Computed values

NiMgO3 [R-3, no. 148]
functional: r2SCAN+U
shear modulus: 102 GPa
Young's modulus: 259 GPa

kagome SnFe
functional: r²SCAN
shear modulus: 52 GPa
Young's modulus: 133 GPa